{"formula": "bare Cu(111)", "case": "reaction ZnEt* → Zn* + Et* (further dissociation; following ZnEt2 → ZnEt* + Et*; the grafted Zn is bonded to three Cu of the surface), 0.88 nm² cell", "xc": "RPBE//r2SCAN+rVV10", "remark": "not checked against measurements; other bonds change too", "activation barrier [eV]": 1.33, "reverse barrier [eV]": 0.22}
{"formula": "intermediate complex in the gas-phase conversion of RhCl(PF3)2 and SiHCl3 into Rh(SiCl3)(PF3)2 and HCl", "case": "singlet state, reacting bonds present: old Rh–Cl and new Rh–Si only", "xc": "PW6B95-D3(BJ)//ωB97X-D3(BJ)", "remark": "not checked against measurements", "enthalpy at 298 K relative to the separated reactants [kJ/mol]": -91.5}
{"formula": "monoclinic HfO2", "case": "In-Ta pair (In_Hf–Ta_Hf), charge +1, spin 1/2, about C1 symmetry, nucleus: O with 3 Hf at 2.04 to 2.19 Å, 2.7 Å from the atom with the most spin", "xc": "DFT-HSE06", "principal ¹⁷O hyperfine value (smallest in size) [MHz]": -0.47, "principal ¹⁷O hyperfine value (middle in size) [MHz]": -0.95, "principal ¹⁷O hyperfine value (largest in size) [MHz]": -32.9, "core-polarization part of the isotropic ¹⁷O hyperfine coupling [MHz]": 9.01}
{"formula": "amorphous indium gallium zinc oxide with an atomic ratio of In:Ga:Zn = 1:1:4", "case": "O atom (neighbours Zn at 1.96 Å (which has 4 O), Zn at 2.04 Å (4 O), Zn at 2.05 Å (4 O), In at 2.14 Å (5 O); 2.43 Å from the defect) at an O vacancy (charge +2; the missing O was bonded to 1 In and 3 Zn; nearest metals Zn at 1.8 Å, Zn at 2.0 Å, Zn at 2.2 Å, In at 2.4 Å and Ga at 3.5 Å)", "xc": "LAK ΔSCF on r2SCAN geometries", "remark": "not checked against measurements; a learned potential made the glass; without the cell's charged background, about 0.2 eV higher per unit of positive charge", "core-level O 1s binding-energy shift (relative to its element's mean in the defect-free film) [eV]": 0.24}
{"formula": "rhombohedral perovskite LaAlO3", "case": "La vacancy (V_La), net magnetization 1 μB (q = -2), 0 μB (q = -3)", "xc": "DD-r2SCAN", "transition level above valence band (-2/-3) [eV]": 1.26, "transition level below conduction band (-2/-3) [eV]": 4.99}
{"formula": "wurtzite CdSe", "sg": "P63mc, no. 186", "case": "substitutional Ni on the Cd site (Ni_Cd)", "xc": "DD-RSH-CAM", "distance from the Ni atom to its nearest neighbour, Se (charge 0) [Å]": 2.49, "displacement of the Ni atom from the lattice site (charge 0) [Å]": 0.08}
{"formula": "w-AlN", "case": "Sc-Y pair (Sc_Al–Y_Al), charge -1, spin 1/2, about C1 symmetry, nucleus: Al with 4 N at 1.85 to 1.90 Å, 3.16 Å from the atom with the most spin", "xc": "DD-PBE0 on HSE06 geometries", "quadrupole coupling eQVzz/h of ²⁷Al [MHz]": -2.96, "net spin on the atom (in its Voronoi cell) [electrons]": 0.006}
{"formula": "the reaction Hf(cyclo[CCHCHCHCH])Cp(NH)* → Hf(cyclo[CCHCHCHCH])(NH)* + (Cp)* on Hf/N-terminated HfN(100)", "xc": "harmonic transition-state theory on r2SCAN+rVV10//rev-vdW-DF2", "remark": "the same calculation in rev-vdW-DF2 missed its lab check on barriers", "log10 of the forward rate constant in s⁻¹ (200 °C)": 4.8, "log10 of the forward rate constant in s⁻¹ (300 °C)": 6.1, "log10 of the forward rate constant in s⁻¹ (400 °C)": 7.1, "log10 of the backward rate constant in s⁻¹ (300 °C, per site at unit coverages)": 9.9}
{"formula": "Fe atom dissolved interstitially in amorphous Si3N4", "case": "charge state -1, ground-state site in each structural model, averaged over models", "xc": "DFT-r2SCAN", "remark": "a learned potential made the glass; the guest binds to a flaw of the glass in some cells", "Bader charge of Fe [e]": 0.55, "net spin moment [μB]": 2.5}
{"formula": "a shorted capacitor of polar (Pca21) ZrO2 (001) between W(110) electrodes", "case": "8 cation planes thick, bcc W strained to fit the film, abrupt single-domain model, polarization counted from cubic fluorite, with 1 O added for each outermost cation at its top interface, polarized toward the top interface", "xc": "RPBE on r2SCAN+rVV10 geometries", "remark": "the same calculation in HSE06 missed its lab check", "electron barrier (interface that the polarization points away from) [eV]": 1.33, "electron barrier (interface that the polarization points toward) [eV]": 1.13, "hole barrier (interface that the polarization points away from) [eV]": 2.61, "hole barrier (interface that the polarization points toward) [eV]": 2.81}
{"formula": "(101)-oriented alpha-cristobalite SiO2 with 4.9 Q3 Si-OH surface sites per nm²", "case": "band of the rock of CH3 bonded to Si (mixed with the antisymmetric Si-C stretch of CH3 bonded to Si; the 2nd highest in wavenumber of 3 such; 2 modes per cell) at the reacting site before the step O-SiMe3* + GaMe3 → O-GaMe2* + SiMe4 (earlier: SiMe3(NMe2) binds at O-H and loses NMe2 as HNMe2), 1.6 nm² per periodic cell", "xc": "r2SCAN+rVV10", "share of the named motion in the band [%]": 58}
{"formula": "amorphous InGaZnO4 cooled from the melt at 270 K/ps", "case": "O atom (neighbours Ga at 1.84 Å (which has 4 O), Zn at 2.02 Å (4 O), In at 2.03 Å (4 O); 3.01 Å from the defect) at an O vacancy (charge 0; the missing O was bonded to 1 In and 2 Zn; nearest metals Zn at 1.7 Å, Zn at 1.7 Å, In at 2.5 Å, Ga at 3.6 Å and Zn at 3.6 Å), 1 eV line broadening, absolute energy scale set by the measured peak of ZnO", "xc": "r2SCAN with a full core hole", "remark": "such values missed their lab check; a learned potential made the glass", "onset of the O K-edge absorption (where the cross-section reaches 0.25 Mb) [eV]": 530.93, "centroid of the O K-edge absorption (over 528 to 548 eV) [eV]": 538.68, "peak energy of the O K-edge absorption (1st of 5 peaks) [eV]": 531.4, "peak energy of the O K-edge absorption (2nd of 5 peaks) [eV]": 534.8, "peak energy of the O K-edge absorption (3rd of 5 peaks) [eV]": 539.3, "peak energy of the O K-edge absorption (4th of 5 peaks) [eV]": 543.9}